Calculated properties

delafossite AgAlO2 (R-3m); TASK; strong-absorption edge at α = 10 × 10⁴ cm⁻¹ 3.976 eV; reflectance (589 nm) 14.41 %; n(589 nm) 2.224; imaginary refractive index (589 nm) 0.000; n(193 nm) 1.353; imaginary refractive index (193 nm) 1.575